Computed values

* Sc-Pd-Ga compound ScPdGa (Pnma), (0 0 1) surface plane, 7.5 Å thick film: DFT-r2SCAN calculated band gap Eg 0.00 eV
* Mg3IrZn8 (Cm), neutral C interstitial, 36-atom cell, from the pure elements: r2SCAN+SOC (remark: doubtful: it includes the strain energy of another functional's geometry) ΔEf 3.02 eV
* TaTi₂C₃ (tantalum titanium carbide) (P3̄m1), phosphorus incorporated on the carbon sublattice (next to 3 Ta and 3 Ti), 1/12 substitution: optPBE-vdW density of states within about 0.4 eV of the Fermi energy 0.270 states/eV per atom
* Ga2Al5GeSb8 (P1), close pair: DFT-HSE06 (remark: doubtful: it includes the strain energy of another functional's geometry) pair interaction energy (negative = attractive) -0.035 eV
* Hf₄MoGe₃ (hafnium molybdenum germanide) (C2/c): DFT-r2SCAN unit-cell parameter a 11.67 Å, b lattice parameter 10.41 Å, lattice constant c 5.276 Å
* Ni₄InSb (nickel indium antimonide) (Cmcm): DFT-r2SCAN E_f -0.15 eV per atom
* stannite CuZn₂InS₄, mercury incorporated on the zinc sublattice, 1/8 substitution: DFT-HSE06 calculated width of the largest electronic gap close to EF 1.849 eV, calculated HOMO-LUMO energy gap ΔEHL 1.849 eV
* Hf4AuZn3 (Pmm2): DFT-r2SCAN density of states within about 0.4 eV of the Fermi energy 0.784 states/eV per atom
* ZnAl2O4 spinel (Fd-3m), Cd substituting for Al, 1 in 16: DFT-PBEsol total spin moment per cell 1 μB, maximum spin magnetic moment on a single atom 0.120 μB
* ordered LaZnSi₀.₅Ge₀.₅ (C222₁): WC (remark: doubtful: it includes the strain energy of another functional's geometry) E_f -0.64 eV per atom
* Ba-Ni-Ga compound BaNi₂Ga₂ (I4/mmm), (1 0 0) surface plane, 4.2 Å thick film: DFT-r2SCAN work function φ 2.53 eV
* CePd₂Si₂ (cerium palladium silicide) (I4/mmm), (1 0 0) surface plane, 8.3 Å thick film: DFT-PBEsol work function φ 3.97 eV